Within RPBE, a periodically ordered alloy containing 1 Ta_Cu per 16 Cu lattice sites in Cu (Fm3̄m) (charge-neutral Cu₁₅Ta supercell (Im-3m) under uniaxial tensile stress along [110]) (remark: not checked against measurements; earlier instabilities weren't tested) is found to have an ideal tensile strength (first peak of the true stress) of 3.61 GPa, an engineering tensile strain at the peak stress of 6.2 % and a change in the ideal tensile strength from the pure host's of -18.4 %.